According to a mean-field microkinetic model on optB88-vdW//rev-vdW-DF2 (worse than guessing on published processes), thermal Cu ALD on Cu(111) using Cu(P(CH3)3)(acac) followed by NH3 (doses: 10 Pa for 2 s then 100 Pa for 10 s, with 5 s purges, acac: acetylacetonate) (remark: this model missed its lab check; the model has no sink for the precursor's carbon, so any that stays limits growth; self-limited growth, with solid C favoured; growth that counts as self-limited may still rise with the dose) has a net Cu loading per cycle at T = 300 °C of 7.5 atoms/nm².